Calculated properties

Task: estimate the transition-state theory with Eckart tunneling on ωB97M-V//ωB97X-D3(BJ) result for the gas-phase reaction Si(CH3)3(NHSi(CH3)3) + Si(NH2)(OSiH3)3 → Si(CH3)3(NH2) + Si(CH3)3(NHSi(OSiH3)3) (second reactant: a molecular model of an amino group on oxide; surface modeled: silicon oxynitride) (remark: not checked against measurements).
Answer: log10(k∞/k_coll) at 100 °C -24.6, log10(k∞/k_coll) at 200 °C -21.7, log10(k∞/k_coll) at 300 °C -19.7 and log10(k∞/k_coll) at 400 °C -18.3

Q: What does PBEsol give for isolated Mn(ads) on biaxially strained Ru(0001) (ε = −1.5%, compressive) (remark: not checked against measurements)?
A: The hopping barrier along the easiest diffusion direction is 0.183 eV.

Task: estimate the binary-encounter-Bethe (BEB) theory on G0W0 levels//ωB97X-D3(BJ) result for gaseous Rh(SiH3) (name: (silyl)rhodium) (remark: not checked against measurements).
Answer: total cross section for ionization by electron impact at 70 eV 12.3 Å², total cross section for ionization by electron impact at 100 eV 11.6 Å², total cross section for ionization by electron impact at 200 eV 9.01 Å², total cross section for ionization by electron impact at 500 eV 5.24 Å² and total cross section for ionization by electron impact at 1000 eV 3.17 Å²

Q: What does r2SCAN ΔSCF give for a Ga atom (neighbours O at 1.82, 1.85, 1.85 and 1.87 Å; nearest metal Ga at 3.06 Å) in amorphous In-Ga-Zn oxide (In:Ga:Zn = 1:1:2) (defect-free, quenched sample 7) (remark: not checked against measurements; a learned potential made the glass)?
A: The Ga 2p BE shift vs. mean Ga BE of the defect-free film is -0.02 eV.